Relaxed structures from a DFT study of an adlayer of Me-amd on Al-terminated NiAl(100)

They can include metastable forms and reference structures, such as a clean host or a free molecule. Learned potentials proposed many of the starting structures, and made any amorphous part.

A slab (Al72C32H72N16Ni54), relaxed in rev-vdW-DF2 with the first 72 atoms held:
246
Lattice="12.2214 0 0 0 12.2214 0 0 0 27.5" pbc="T T F"
Al 2.037 0 6
Al 6.111 0 6
Al 10.184 0 6
Al 0 2.037 6
Al 4.074 2.037 6
Al 8.148 2.037 6
Al 2.037 4.074 6
Al 6.111 4.074 6
Al 10.184 4.074 6
Al 0 6.111 6
Al 4.074 6.111 6
Al 8.148 6.111 6
Al 2.037 8.148 6
Al 6.111 8.148 6
Al 10.184 8.148 6
Al 0 10.184 6
Al 4.074 10.184 6
Al 8.148 10.184 6
Ni 0 0 7.44
Ni 4.074 0 7.44
Ni 8.148 0 7.44
Ni 2.037 2.037 7.44
Ni 6.111 2.037 7.44
Ni 10.184 2.037 7.44
Ni 0 4.074 7.44
Ni 4.074 4.074 7.44
Ni 8.148 4.074 7.44
Ni 2.037 6.111 7.44
Ni 6.111 6.111 7.44
Ni 10.184 6.111 7.44
Ni 0 8.148 7.44
Ni 4.074 8.148 7.44
Ni 8.148 8.148 7.44
Ni 2.037 10.184 7.44
Ni 6.111 10.184 7.44
Ni 10.184 10.184 7.44
Al 2.037 0 8.881
Al 6.111 0 8.881
Al 10.184 0 8.881
Al 0 2.037 8.881
Al 4.074 2.037 8.881
Al 8.148 2.037 8.881
Al 2.037 4.074 8.881
Al 6.111 4.074 8.881
Al 10.184 4.074 8.881
Al 0 6.111 8.881
Al 4.074 6.111 8.881
Al 8.148 6.111 8.881
Al 2.037 8.148 8.881
Al 6.111 8.148 8.881
Al 10.184 8.148 8.881
Al 0 10.184 8.881
Al 4.074 10.184 8.881
Al 8.148 10.184 8.881
Ni 0 0 10.321
Ni 4.074 0 10.321
Ni 8.148 0 10.321
Ni 2.037 2.037 10.321
Ni 6.111 2.037 10.321
Ni 10.184 2.037 10.321
Ni 0 4.074 10.321
Ni 4.074 4.074 10.321
Ni 8.148 4.074 10.321
Ni 2.037 6.111 10.321
Ni 6.111 6.111 10.321
Ni 10.184 6.111 10.321
Ni 0 8.148 10.321
Ni 4.074 8.148 10.321
Ni 8.148 8.148 10.321
Ni 2.037 10.184 10.321
Ni 6.111 10.184 10.321
Ni 10.184 10.184 10.321
Al 2.016 0.019 11.705
Al 4.071 2.042 11.676
Al 8.204 2.049 11.711
Al 2.078 4.072 11.708
Al 0.002 6.108 11.691
Al 8.127 6.13 11.705
Al 2.093 8.16 11.711
Al 10.182 8.153 11.677
Al 8.189 10.182 11.708
Al 6.113 12.219 11.691
Al 12.137 2.018 11.823
Al 10.192 4.035 11.753
Al 6.04 4.087 11.833
Al 6.026 8.129 11.823
Al 4.081 10.146 11.753
Al 12.15 10.197 11.833
Al 4.084 6.102 12.054
Al 10.195 12.213 12.054
Ni 4.074 0 13.091
Ni 10.185 6.11 13.091
Ni 8.038 0.019 13.16
Ni 1.975 2.032 13.2
Ni 6.201 2.007 13.171
Ni 0.048 4.093 13.176
Ni 8.154 4.171 13.182
Ni 1.927 6.13 13.16
Ni 0.091 8.118 13.172
Ni 8.086 8.142 13.2
Ni 6.159 10.204 13.176
Ni 2.044 10.282 13.182
Ni 6.234 6.107 13.283
Ni 0.124 12.218 13.283
Al 4.175 2.551 14.226
Al 10.286 8.661 14.227
Al 8.232 2.083 14.374
Al 2.098 4.125 14.371
Al 2.122 8.194 14.375
Al 8.209 10.235 14.371
Al 5.967 0.014 14.474
Al 2.221 0.072 14.513
Al 12.077 6.124 14.474
Al 8.331 6.181 14.514
Ni 10.208 1.049 14.584
Al 10.27 3.828 14.565
Ni 4.098 7.161 14.584
Al 4.16 9.939 14.565
Ni 4.185 4.945 14.705
Ni 10.296 11.055 14.705
Al 0.063 1.946 14.806
Al 6.349 4.171 14.79
Al 6.174 8.057 14.807
Al 0.239 10.282 14.79
H 0.792 4.186 16.032
H 6.904 10.298 16.032
H 3.47 1.808 16.314
H 9.578 7.918 16.313
N 2.259 0.114 16.414
H 7.141 1.538 16.406
N 11.927 6.034 16.361
N 8.368 6.223 16.414
H 1.027 7.649 16.406
N 5.818 12.146 16.361
H 2.27 3.27 16.477
N 10.473 4.231 16.549
H 8.382 9.381 16.478
N 4.364 10.344 16.549
N 6.96 4.399 16.658
N 0.85 10.511 16.658
N 0.416 2.302 16.82
C 1.232 3.494 16.771
N 6.528 8.414 16.82
C 7.343 9.605 16.772
H 10.079 2.229 16.862
Al 4.189 6.013 16.858
H 3.97 8.341 16.863
Al 10.301 12.122 16.858
C 6.856 0.677 17.028
C 0.742 6.788 17.029
C 3.065 1.114 17.069
H 5.598 2.891 17.09
C 11.246 5.15 17.118
C 9.174 7.224 17.069
H 11.71 9.003 17.089
C 5.136 11.262 17.118
H 7.761 0.069 17.164
C 7.761 5.327 17.189
H 1.648 6.181 17.167
C 1.652 11.439 17.188
C 9.84 3.192 17.339
H 8.752 3.252 17.289
C 3.73 9.304 17.34
H 2.643 9.364 17.289
H 3.925 0.712 17.595
C 6.3 3.543 17.622
H 10.035 6.822 17.594
C 0.191 9.655 17.621
H 1.316 4.087 17.679
H 7.428 10.197 17.68
H 2.481 1.694 17.785
H 8.59 7.803 17.785
H 3.841 3.354 17.875
H 9.954 9.46 17.875
H 6.553 1.067 18
C 0.092 1.806 18.014
H 0.438 7.179 18
C 6.204 7.917 18.015
N 11.633 0.651 18.194
H 7.009 2.919 18.185
N 5.522 6.762 18.194
H 0.901 9.03 18.183
H 5.735 4.139 18.339
H 11.848 10.251 18.339
H 10.142 3.137 18.388
H 4.032 9.25 18.389
N 3.2 5.226 18.482
N 9.313 11.332 18.483
C 11.423 5.29 18.627
C 5.314 11.402 18.627
C 8.087 5.334 18.66
C 1.977 11.447 18.659
C 3.489 3.836 18.788
H 9.071 4.887 18.81
C 9.602 9.942 18.788
H 2.963 11.003 18.809
H 0.264 5.315 18.892
H 6.377 11.426 18.892
H 4.911 0.142 18.984
H 11.019 6.251 18.984
H 2.031 0.244 19.052
H 2.626 3.268 19.139
H 8.143 6.353 19.052
H 8.74 9.374 19.139
H 0.782 3.546 19.16
H 10.942 4.5 19.202
H 6.896 9.657 19.16
H 4.833 10.613 19.202
N 8.63 1.152 19.315
C 0.439 2.532 19.304
H 7.38 4.768 19.262
N 2.518 7.267 19.315
C 6.551 8.643 19.305
H 1.272 10.878 19.262
C 2.662 5.982 19.489
C 8.775 12.087 19.49
C 11.547 0.242 19.607
H 4.273 3.696 19.565
C 5.435 6.354 19.607
H 10.387 9.802 19.565
H 5.154 5.305 19.688
H 11.267 11.415 19.688
H 1.212 2 19.878
H 7.323 8.11 19.878
H 11.773 2.574 19.952
H 5.663 8.685 19.952
H 0.281 0.338 20.132
H 6.391 6.449 20.132
H 10.805 0.83 20.168
H 8.239 3.006 20.182
H 4.693 6.942 20.167
H 2.129 9.122 20.183
C 8.126 1.939 20.418
C 2.014 8.055 20.418
H 7.045 1.772 20.625
H 0.932 7.89 20.623
H 2.292 4.247 20.814
C 2.308 5.34 20.822
H 8.407 10.352 20.816
C 8.423 11.445 20.824
H 1.328 5.697 21.174
H 7.444 11.802 21.178
H 8.658 1.764 21.377
H 2.543 7.878 21.378
H 3.046 5.652 21.582
H 9.162 11.757 21.582

A slab (Al72C32H72N16Ni54), relaxed in rev-vdW-DF2 with the first 72 atoms held:
246
Lattice="12.2214 0 0 0 12.2214 0 0 0 27.5" pbc="T T F"
Al 2.037 0 6
Al 6.111 0 6
Al 10.184 0 6
Al 0 2.037 6
Al 4.074 2.037 6
Al 8.148 2.037 6
Al 2.037 4.074 6
Al 6.111 4.074 6
Al 10.184 4.074 6
Al 0 6.111 6
Al 4.074 6.111 6
Al 8.148 6.111 6
Al 2.037 8.148 6
Al 6.111 8.148 6
Al 10.184 8.148 6
Al 0 10.184 6
Al 4.074 10.184 6
Al 8.148 10.184 6
Ni 0 0 7.44
Ni 4.074 0 7.44
Ni 8.148 0 7.44
Ni 2.037 2.037 7.44
Ni 6.111 2.037 7.44
Ni 10.184 2.037 7.44
Ni 0 4.074 7.44
Ni 4.074 4.074 7.44
Ni 8.148 4.074 7.44
Ni 2.037 6.111 7.44
Ni 6.111 6.111 7.44
Ni 10.184 6.111 7.44
Ni 0 8.148 7.44
Ni 4.074 8.148 7.44
Ni 8.148 8.148 7.44
Ni 2.037 10.184 7.44
Ni 6.111 10.184 7.44
Ni 10.184 10.184 7.44
Al 2.037 0 8.881
Al 6.111 0 8.881
Al 10.184 0 8.881
Al 0 2.037 8.881
Al 4.074 2.037 8.881
Al 8.148 2.037 8.881
Al 2.037 4.074 8.881
Al 6.111 4.074 8.881
Al 10.184 4.074 8.881
Al 0 6.111 8.881
Al 4.074 6.111 8.881
Al 8.148 6.111 8.881
Al 2.037 8.148 8.881
Al 6.111 8.148 8.881
Al 10.184 8.148 8.881
Al 0 10.184 8.881
Al 4.074 10.184 8.881
Al 8.148 10.184 8.881
Ni 0 0 10.321
Ni 4.074 0 10.321
Ni 8.148 0 10.321
Ni 2.037 2.037 10.321
Ni 6.111 2.037 10.321
Ni 10.184 2.037 10.321
Ni 0 4.074 10.321
Ni 4.074 4.074 10.321
Ni 8.148 4.074 10.321
Ni 2.037 6.111 10.321
Ni 6.111 6.111 10.321
Ni 10.184 6.111 10.321
Ni 0 8.148 10.321
Ni 4.074 8.148 10.321
Ni 8.148 8.148 10.321
Ni 2.037 10.184 10.321
Ni 6.111 10.184 10.321
Ni 10.184 10.184 10.321
Al 2.034 0.003 11.693
Al 4.087 2.035 11.652
Al 8.199 2.048 11.723
Al 0.018 2.058 11.721
Al 2.08 4.097 11.707
Al 12.213 6.128 11.718
Al 10.168 8.181 11.722
Al 8.153 10.147 11.705
Al 6.095 12.202 11.697
Al 10.177 4.058 11.751
Al 8.129 6.115 11.758
Al 6.027 8.111 11.843
Al 2.107 8.171 11.797
Al 4.074 10.153 11.767
Al 12.167 10.195 11.811
Al 6.035 4.081 11.86
Al 4.067 6.098 11.897
Al 10.185 12.143 11.959
Ni 4.07 0.019 13.113
Ni 2.028 2.038 13.104
Ni 0.022 4.112 13.121
Ni 8.029 12.195 13.087
Ni 0.101 0.088 13.206
Ni 6.242 1.988 13.233
Ni 1.909 6.171 13.229
Ni 10.156 6.15 13.186
Ni 0.03 8.144 13.183
Ni 6.181 10.12 13.215
Ni 1.955 10.319 13.232
Ni 10.432 2.037 13.266
Ni 8.12 4.066 13.251
Ni 6.223 6.132 13.318
Ni 8.076 8.149 13.308
Ni 4.115 7.563 13.964
Al 4.151 2.512 14.177
Ni 4.159 5.048 14.221
Al 2.064 4.07 14.337
Al 8.546 10.317 14.343
Al 8.385 1.858 14.416
Al 10.252 8.359 14.356
Al 2.162 0.136 14.505
Al 10.214 4.057 14.524
Al 1.939 8.335 14.519
Al 4.105 10.062 14.532
Al 6.01 12.175 14.472
Al 8.239 6.103 14.621
Al 12.118 6.095 14.551
Al 6.261 4.088 14.781
Al 12.073 10.543 14.786
Al 6.167 8.068 14.935
Ni 9.968 12.132 15.016
Al 11.761 1.355 15.168
H 0.516 3.763 15.79
Al 3.038 6.37 15.814
H 7.245 10.258 15.956
H 3.563 1.839 16.285
H 2.035 2.969 16.321
N 2.297 0.189 16.401
N 11.771 5.917 16.443
N 5.885 12.014 16.36
H 7.262 1.345 16.469
N 10.38 4.078 16.474
H 9.544 7.517 16.544
N 4.325 10.306 16.495
C 1.019 3.252 16.632
N 8.113 6.012 16.555
H 11.499 7.943 16.628
H 8.602 9.261 16.597
N 0.689 10.75 16.649
H 9.863 2.064 16.748
N 6.616 4.234 16.708
H 3.639 4.187 16.814
N 6.605 8.501 16.841
C 7.56 9.582 16.775
N 0.211 2.088 16.943
C 6.962 0.452 17.036
C 3.174 1.141 17.046
H 5.493 2.501 16.974
H 0.913 7.422 17.019
H 4.08 8.288 16.976
H 2.59 9.235 17.008
H 7.862 12.035 17.043
H 8.573 3.21 17.051
C 11.113 4.974 17.128
C 12.077 7.146 17.122
C 5.156 11.143 17.093
C 9.649 3.056 17.187
C 3.658 9.264 17.249
H 11.263 9.638 17.217
C 1.644 11.531 17.164
C 7.421 5.136 17.286
C 8.982 6.917 17.275
H 1.111 4.008 17.413
H 4.057 0.694 17.497
Al 10.101 12.097 17.524
C 6.098 3.189 17.577
H 7.591 10.228 17.649
N 2.731 5.85 17.724
C 12.203 9.99 17.658
H 2.665 1.738 17.81
C 3.617 4.694 17.791
H 4.636 5.059 17.946
H 9.704 6.398 17.898
H 8.438 7.607 17.921
H 6.916 2.626 18.031
H 0.568 9.136 18.032
H 6.724 0.752 18.055
C 6.301 8.037 18.093
C 0.119 1.724 18.228
H 11.827 7.149 18.19
H 9.875 3.003 18.256
N 5.52 7.006 18.286
H 3.761 9.335 18.333
H 5.476 3.552 18.404
H 3.355 3.937 18.545
H 11.955 10.62 18.519
C 11.301 4.914 18.634
C 5.313 11.231 18.603
C 1.999 11.396 18.626
N 11.515 0.755 18.657
H 10.206 8.727 18.716
C 7.664 5.086 18.778
H 1.533 3.246 18.913
H 0.081 5.279 18.879
C 2.354 6.394 18.936
H 2.19 10.346 18.867
H 6.352 11.076 18.905
H 2.882 11.979 18.889
H 5.05 0.02 18.957
H 11.211 3.89 19
H 8.554 4.478 18.989
N 9.593 10.717 18.992
N 1.992 7.643 19.055
H 4.691 10.519 19.145
N 8.796 0.552 19.224
H 10.583 5.517 19.211
H 7.852 6.08 19.187
H 7.561 9.514 19.171
C 0.964 2.404 19.295
H 6.824 4.651 19.325
C 6.881 8.686 19.344
H 1.179 11.712 19.271
H 8.352 2.571 19.507
C 10.048 9.447 19.527
H 1.682 1.688 19.721
H 4.678 5.739 19.713
C 5.192 6.704 19.661
C 8.913 11.577 19.766
H 7.435 7.929 19.922
C 8.211 1.612 20.011
H 6.07 9.024 20.005
C 11.516 0.52 20.105
H 0.347 2.765 20.129
H 2.683 4.509 20.096
H 4.512 7.459 20.106
H 11.009 9.538 20.071
H 7.119 1.492 20.171
C 2.291 5.522 20.195
H 9.332 8.99 20.222
H 6.059 6.619 20.346
C 1.492 8.096 20.334
H 1.192 9.152 20.259
H 11.112 11.749 20.317
H 1.248 5.449 20.543
H 0.298 0.544 20.551
H 10.906 1.263 20.651
H 0.598 7.541 20.696
H 8.672 1.701 21.015
H 2.845 6.009 21.011
H 2.244 8.036 21.15
C 8.402 11.27 21.15
H 7.391 11.68 21.288
H 8.375 10.198 21.371
H 9.051 11.754 21.9

A slab (Al72C32H72N16Ni54), relaxed in rev-vdW-DF2 with the first 72 atoms held:
246
Lattice="12.2214 0 0 0 12.2214 0 0 0 27.5" pbc="T T F"
Al 2.037 0 6
Al 6.111 0 6
Al 10.184 0 6
Al 0 2.037 6
Al 4.074 2.037 6
Al 8.148 2.037 6
Al 2.037 4.074 6
Al 6.111 4.074 6
Al 10.184 4.074 6
Al 0 6.111 6
Al 4.074 6.111 6
Al 8.148 6.111 6
Al 2.037 8.148 6
Al 6.111 8.148 6
Al 10.184 8.148 6
Al 0 10.184 6
Al 4.074 10.184 6
Al 8.148 10.184 6
Ni 0 0 7.44
Ni 4.074 0 7.44
Ni 8.148 0 7.44
Ni 2.037 2.037 7.44
Ni 6.111 2.037 7.44
Ni 10.184 2.037 7.44
Ni 0 4.074 7.44
Ni 4.074 4.074 7.44
Ni 8.148 4.074 7.44
Ni 2.037 6.111 7.44
Ni 6.111 6.111 7.44
Ni 10.184 6.111 7.44
Ni 0 8.148 7.44
Ni 4.074 8.148 7.44
Ni 8.148 8.148 7.44
Ni 2.037 10.184 7.44
Ni 6.111 10.184 7.44
Ni 10.184 10.184 7.44
Al 2.037 0 8.881
Al 6.111 0 8.881
Al 10.184 0 8.881
Al 0 2.037 8.881
Al 4.074 2.037 8.881
Al 8.148 2.037 8.881
Al 2.037 4.074 8.881
Al 6.111 4.074 8.881
Al 10.184 4.074 8.881
Al 0 6.111 8.881
Al 4.074 6.111 8.881
Al 8.148 6.111 8.881
Al 2.037 8.148 8.881
Al 6.111 8.148 8.881
Al 10.184 8.148 8.881
Al 0 10.184 8.881
Al 4.074 10.184 8.881
Al 8.148 10.184 8.881
Ni 0 0 10.321
Ni 4.074 0 10.321
Ni 8.148 0 10.321
Ni 2.037 2.037 10.321
Ni 6.111 2.037 10.321
Ni 10.184 2.037 10.321
Ni 0 4.074 10.321
Ni 4.074 4.074 10.321
Ni 8.148 4.074 10.321
Ni 2.037 6.111 10.321
Ni 6.111 6.111 10.321
Ni 10.184 6.111 10.321
Ni 0 8.148 10.321
Ni 4.074 8.148 10.321
Ni 8.148 8.148 10.321
Ni 2.037 10.184 10.321
Ni 6.111 10.184 10.321
Ni 10.184 10.184 10.321
Al 4.087 2.001 11.668
Al 8.159 2.111 11.732
Al 2.001 4.071 11.717
Al 6.138 4.102 11.74
Al 4.077 6.119 11.727
Al 6.123 8.182 11.72
Al 0.01 10.129 11.706
Al 8.126 10.184 11.716
Al 6.087 12.19 11.745
Al 10.3 0.022 11.816
Al 8.196 6.106 11.803
Al 2.002 8.139 11.763
Al 10.213 8.123 11.773
Al 4.028 10.176 11.764
Al 1.973 12.175 11.799
Al 12.178 2.099 11.938
Al 10.215 4.113 11.875
Al 12.194 6.075 11.876
Ni 8.221 0.076 13.048
Ni 2.132 2.007 13.062
Ni 6.111 2.07 13.107
Ni 4.014 4.033 13.155
Ni 2.106 6.042 13.199
Ni 6.102 6.121 13.164
Ni 4.044 8.145 13.246
Ni 8.289 8.162 13.242
Ni 10.149 10.172 13.225
Ni 10.005 2.04 13.257
Ni 12.116 8.191 13.356
Ni 2.087 10.171 13.365
Ni 5.82 10.229 13.377
Ni 4.043 12.06 13.42
Ni 8.322 4.199 13.504
Ni 10.229 6.237 13.548
Ni 11.591 3.865 13.956
Al 12.165 10.922 14.165
Ni 12.149 1.198 14.272
Al 4.104 2.008 14.345
Al 6.121 8.183 14.362
Al 8.048 10.224 14.369
Al 6.258 0.052 14.458
Al 1.736 3.842 14.477
Al 6.115 4.109 14.535
Al 2.008 8.082 14.468
Al 2.021 0.132 14.576
Al 8.012 2.067 14.589
Al 4.079 6.014 14.551
Al 9.961 0.079 14.716
Al 8.001 6.291 14.666
Al 0.191 6.031 14.766
Al 10.155 8.361 14.907
Al 3.959 10.018 15.071
Al 9.961 4.776 15.456
Al 10.936 2.447 15.877
H 0.406 8.958 16.04
N 7.057 0.9 16.183
H 11.852 10.557 16.153
H 5.441 2.206 16.319
H 5.834 7.415 16.26
H 6.236 10.647 16.278
H 3.929 3.09 16.394
N 2 3.81 16.386
N 4.309 5.816 16.448
H 4.943 0.503 16.463
N 6.032 4.259 16.467
N 9.232 0.179 16.597
H 2.683 1.816 16.551
N 7.766 6.668 16.567
H 3.295 7.634 16.587
H 7.153 8.653 16.605
C 11.932 9.555 16.644
H 1.657 0.104 16.691
C 5.724 1.234 16.732
H 7.867 3.259 16.718
N 0.779 5.742 16.657
C 6.755 7.653 16.832
N 10.625 8.936 16.756
C 2.956 2.837 16.852
H 0.739 1.565 17.031
N 4.439 9.855 17.03
H 2.359 10.76 17.024
C 8.006 0.418 17.054
C 5.131 5.001 17.115
H 11.199 11.961 17.132
C 1.489 4.743 17.192
C 3.676 6.845 17.248
H 11.711 7.255 17.23
C 5.725 10.501 17.239
C 7.046 3.658 17.321
N 9.656 5.551 17.255
H 1.223 7.666 17.4
C 0.47 6.869 17.509
C 2.108 11.701 17.531
C 8.554 6.245 17.553
H 0.218 9.776 17.587
C 10.202 11.927 17.579
H 5.577 11.463 17.725
H 5.624 1.319 17.824
N 11.214 2.352 17.799
H 2.84 6.495 17.843
H 6.411 9.9 17.846
H 3.147 2.781 17.93
H 4.394 7.324 17.92
H 6.397 7.698 17.869
H 9.941 10.917 17.868
C 0.302 1.766 18.016
H 6.66 2.861 17.96
H 7.496 4.392 17.98
C 10.11 8.986 18.044
N 3.221 0.128 18.087
H 11.346 4.68 18.069
H 1.248 11.469 18.191
N 8.833 9.085 18.281
C 3.858 9.59 18.267
C 10.489 5.251 18.411
N 2.686 9.034 18.393
C 7.69 0.108 18.486
H 10.22 0.329 18.475
H 0.232 0.811 18.554
H 1.006 2.398 18.567
C 5.048 4.882 18.618
H 0.43 6.603 18.567
H 7.589 11.244 18.57
C 1.655 4.657 18.705
H 6.777 0.574 18.868
C 10.448 2.439 18.936
N 9.159 2.594 18.873
H 4.973 3.814 18.89
H 10.827 6.174 18.898
H 2.346 3.869 19.013
H 4.186 5.407 19.031
C 8.211 6.411 19.013
H 12.086 8.721 18.988
H 8.516 0.403 19.132
H 5.945 5.276 19.114
H 0.68 4.451 19.17
H 9.959 4.66 19.16
H 2.014 5.589 19.155
H 7.322 7.015 19.194
C 11.071 9.027 19.224
C 3.281 0.608 19.329
H 8.056 5.418 19.46
C 4.661 9.89 19.532
H 5.273 10.793 19.474
N 4.285 1.437 19.639
H 9.04 6.858 19.565
H 1.454 7.906 19.655
C 2.307 8.592 19.722
C 8.44 9.332 19.661
H 7.345 9.387 19.725
H 11.119 10.044 19.655
H 5.318 9.037 19.787
H 7.347 2.727 19.914
H 10.699 8.373 20.026
H 8.836 10.295 20.035
C 8.427 2.719 20.119
H 1.524 11.725 20.053
H 0.002 2.574 20.236
C 11.153 2.354 20.283
H 3.107 8.035 20.252
C 2.281 0.213 20.411
H 8.762 8.575 20.398
H 1.993 9.417 20.393
H 3.982 10.027 20.379
H 11.049 1.342 20.714
H 8.66 3.659 20.667
H 1.762 1.096 20.82
H 8.609 1.896 20.838
C 4.423 1.86 21.016
H 10.689 3.051 20.995
H 5.274 2.558 21.097
H 2.808 11.969 21.259
H 3.537 2.397 21.424
H 4.633 1.029 21.725

A slab (Al72Ni54), relaxed in rev-vdW-DF2 with the first 72 atoms held:
126
Lattice="12.2214 0 0 0 12.2214 0 0 0 27.5" pbc="T T F"
Al 2.037 0 6
Al 6.111 0 6
Al 10.184 0 6
Al 0 2.037 6
Al 4.074 2.037 6
Al 8.148 2.037 6
Al 2.037 4.074 6
Al 6.111 4.074 6
Al 10.184 4.074 6
Al 0 6.111 6
Al 4.074 6.111 6
Al 8.148 6.111 6
Al 2.037 8.148 6
Al 6.111 8.148 6
Al 10.184 8.148 6
Al 0 10.184 6
Al 4.074 10.184 6
Al 8.148 10.184 6
Ni 0 0 7.44
Ni 4.074 0 7.44
Ni 8.148 0 7.44
Ni 2.037 2.037 7.44
Ni 6.111 2.037 7.44
Ni 10.184 2.037 7.44
Ni 0 4.074 7.44
Ni 4.074 4.074 7.44
Ni 8.148 4.074 7.44
Ni 2.037 6.111 7.44
Ni 6.111 6.111 7.44
Ni 10.184 6.111 7.44
Ni 0 8.148 7.44
Ni 4.074 8.148 7.44
Ni 8.148 8.148 7.44
Ni 2.037 10.184 7.44
Ni 6.111 10.184 7.44
Ni 10.184 10.184 7.44
Al 2.037 0 8.881
Al 6.111 0 8.881
Al 10.184 0 8.881
Al 0 2.037 8.881
Al 4.074 2.037 8.881
Al 8.148 2.037 8.881
Al 2.037 4.074 8.881
Al 6.111 4.074 8.881
Al 10.184 4.074 8.881
Al 0 6.111 8.881
Al 4.074 6.111 8.881
Al 8.148 6.111 8.881
Al 2.037 8.148 8.881
Al 6.111 8.148 8.881
Al 10.184 8.148 8.881
Al 0 10.184 8.881
Al 4.074 10.184 8.881
Al 8.148 10.184 8.881
Ni 0 0 10.321
Ni 4.074 0 10.321
Ni 8.148 0 10.321
Ni 2.037 2.037 10.321
Ni 6.111 2.037 10.321
Ni 10.184 2.037 10.321
Ni 0 4.074 10.321
Ni 4.074 4.074 10.321
Ni 8.148 4.074 10.321
Ni 2.037 6.111 10.321
Ni 6.111 6.111 10.321
Ni 10.184 6.111 10.321
Ni 0 8.148 10.321
Ni 4.074 8.148 10.321
Ni 8.148 8.148 10.321
Ni 2.037 10.184 10.321
Ni 6.111 10.184 10.321
Ni 10.184 10.184 10.321
Al 2.037 0 11.779
Al 6.111 -0.001 11.78
Al 10.184 0 11.78
Al -0.001 2.038 11.78
Al 4.074 2.037 11.779
Al 8.148 2.037 11.78
Al 2.036 4.074 11.78
Al 6.11 4.073 11.78
Al 10.184 4.074 11.78
Al 0 6.111 11.78
Al 4.074 6.111 11.78
Al 8.148 6.111 11.779
Al 2.037 8.148 11.78
Al 6.111 8.147 11.78
Al 10.185 8.148 11.779
Al 0.001 10.185 11.78
Al 4.074 10.184 11.78
Al 8.148 10.184 11.78
Ni 0 0.001 13.261
Ni 4.074 0 13.257
Ni 2.036 2.038 13.256
Ni 6.111 2.036 13.261
Ni 10.184 2.038 13.26
Ni -0.001 4.075 13.26
Ni 4.073 4.074 13.261
Ni 8.147 4.074 13.256
Ni 2.036 6.111 13.259
Ni 6.111 6.11 13.257
Ni 10.184 6.111 13.26
Ni 0 8.149 13.257
Ni 4.075 8.147 13.259
Ni 8.148 8.147 13.26
Ni 2.038 10.185 13.261
Ni 6.112 10.183 13.26
Ni 10.185 10.184 13.257
Ni 8.148 12.22 13.259
Al 2.038 0.002 14.637
Al 6.111 -0.001 14.638
Al 10.184 0 14.638
Al 0 2.038 14.638
Al 4.072 2.036 14.637
Al 8.148 2.037 14.638
Al 2.036 4.074 14.638
Al 6.111 4.074 14.638
Al 10.182 4.074 14.639
Al 0 6.113 14.639
Al 4.074 6.111 14.638
Al 8.147 6.109 14.639
Al 2.037 8.147 14.638
Al 6.111 8.146 14.639
Al 10.186 8.149 14.638
Al 0 10.184 14.638
Al 4.075 10.185 14.638
Al 8.149 10.184 14.639
